According to r2SCAN+rVV10 shifted to the HSE06 gap, 1T-Gd2CCl2 has a computed onset above band gap of 0.02 eV, an onset of direct absorption at 10 per μm of 1.56 eV, a direct absorption at 589 nm of 18 per μm and an efficiency of an ideal solar cell 0.5 μm thick by direct absorption of 31.7 %.

According to r2SCAN shifted to the HSE06 gap, TlRa2Cu2CmO7 (No. 25) has a computed onset above band gap of 0.14 eV, an onset of direct absorption at 10 per μm of 2.87 eV, a direct absorption at 589 nm of 0.00 per μm and an efficiency of an ideal solar cell 0.5 μm thick by direct absorption of 15.2 %.

According to r2SCAN shifted to the HSE06 gap, CuZnTi(PO4)3 (No. 161) has a computed onset above band gap of 0.12 eV, an onset of direct absorption at 10 per μm of 2.51 eV, a direct absorption at 589 nm of 0.00 per μm and an efficiency of an ideal solar cell 0.5 μm thick by direct absorption of 12.6 %.

At the r2SCAN+U shifted to the HSE06 gap level, FeInGaO4 (No. 74) shows a computed onset above band gap of 1.82 eV, an onset of direct absorption at 10 per μm of 4.12 eV, a direct absorption at 589 nm of 0.48 per μm and an efficiency of an ideal solar cell 0.5 μm thick by direct absorption of 8.8 %.

At the r2SCAN+rVV10 shifted to the HSE06 gap level, BaAg2Te2 (No. 2) shows a computed onset above band gap of 0.18 eV, an onset of direct absorption at 10 per μm of 2.40 eV, a direct absorption at 589 nm of 3.2 per μm and an efficiency of an ideal solar cell 0.5 μm thick by direct absorption of 23.9 %.

At the r2SCAN shifted to the HSE06 gap level, ZnSiAsP (No. 9) shows a computed onset above band gap of 0.97 eV, an onset of direct absorption at 10 per μm of 3.06 eV, a direct absorption at 589 nm of 0.012 per μm and an efficiency of an ideal solar cell 0.5 μm thick by direct absorption of 5.1 %.

At the r2SCAN shifted to the HSE06 gap level, BiMgPuO6 (No. 163) shows a computed onset above band gap of 0.23 eV, an onset of direct absorption at 10 per μm of 2.43 eV, a direct absorption at 589 nm of 0.00 per μm and an efficiency of an ideal solar cell 0.5 μm thick by direct absorption of 14.0 %.

At the r2SCAN shifted to the HSE06 gap level, Li4Dy3ScS8 (R-3m) (remark: 4f levels left out) shows a computed onset above band gap of 0.92 eV, an onset of direct absorption at 10 per μm of 3.82 eV, a direct absorption at 589 nm of 0.00 per μm and an efficiency of an ideal solar cell 0.5 μm thick by direct absorption of 1.4 %.

At the r2SCAN+rVV10 shifted to the HSE06 gap level, Sc2GeAt2 (No. 166) shows a computed onset above band gap of 0.87 eV, an onset of direct absorption at 10 per μm of 1.30 eV and an efficiency of an ideal solar cell 0.5 μm thick by direct absorption of 4.7 %.

According to r2SCAN+U+rVV10 shifted to the HSE06 gap, NaTlCo2Cl8 (No. 2) has a computed onset above band gap of 0.04 eV, an onset of direct absorption at 10 per μm of 2.78 eV, a direct absorption at 589 nm of 0.00 per μm and an efficiency of an ideal solar cell 0.5 μm thick by direct absorption of 14.3 %.

According to r2SCAN+rVV10 shifted to the HSE06 gap, K3Y2SbTe6 (No. 12) has a computed onset above band gap of 0.11 eV, an onset of direct absorption at 10 per μm of 2.60 eV, a direct absorption at 589 nm of 0.00 per μm and an efficiency of an ideal solar cell 0.5 μm thick by direct absorption of 10.6 %.

At the r2SCAN shifted to the HSE06 gap level, NiAlAm3S7 (No. 173) shows a computed onset above band gap of 0.03 eV, an onset of direct absorption at 10 per μm of 1.44 eV, a direct absorption at 589 nm of 51 per μm and an efficiency of an ideal solar cell 0.5 μm thick by direct absorption of 31.9 %.

At the r2SCAN+rVV10 shifted to the HSE06 gap level, SrTeS2 (C2/c) shows a computed onset above band gap of 0.15 eV, an onset of direct absorption at 10 per μm of 1.80 eV, a direct absorption at 589 nm of 25 per μm and an efficiency of an ideal solar cell 0.5 μm thick by direct absorption of 27.8 %.

According to r2SCAN shifted to the HSE06 gap, BaCo2S3 (No. 63) has a computed onset above band gap of 0.55 eV, an onset of direct absorption at 10 per μm of 2.54 eV, a direct absorption at 589 nm of 0.00 per μm and an efficiency of an ideal solar cell 0.5 μm thick by direct absorption of 10.0 %.

According to r2SCAN+rVV10 shifted to the HSE06 gap, Na4NdHo3Te8 (No. 166) (remark: 4f levels left out) has a computed onset above band gap of 1.03 eV, an onset of direct absorption at 10 per μm of 2.87 eV, a direct absorption at 589 nm of 0.15 per μm and an efficiency of an ideal solar cell 0.5 μm thick by direct absorption of 8.5 %.

At the r2SCAN shifted to the HSE06 gap level, LiSr2US5 (Cmc21) shows a computed onset above band gap of 0.30 eV, an onset of direct absorption at 10 per μm of 3.00 eV, a direct absorption at 589 nm of 0.00 per μm and an efficiency of an ideal solar cell 0.5 μm thick by direct absorption of 13.2 %.